Simulation summary

TiSi₃NbC₅ (space group No. 156) by hybrid DFT (HSE06) (remark: doubtful: it includes the strain energy of another functional's geometry) => formation energy -0.14 eV/atom
Sn2Te (space group Cmcm) by r²SCAN+rVV10 => formation energy -0.05 eV/atom
BaAgGa3 (space group I4mm) by BLYP (remark: doubtful: it includes the strain energy of another functional's geometry) => formation energy -0.31 eV/atom
Cs₄CuAgAs₂ (space group No. 12) by DFT-PBEsol => formation energy -0.33 eV/atom
Y6ScAlN8 (space group P2/m) by DFT-PBEsol => formation energy -1.74 eV/atom
Sr₂PtGe (space group No. 160) by optB88-vdW => formation energy -0.74 eV/atom
Co₂Al₂Sn (space group No. 164) by r²SCAN-L => formation energy -0.24 eV/atom
Pd₂Al (space group No. 12) by r²SCAN+SOC => formation energy -0.77 eV/atom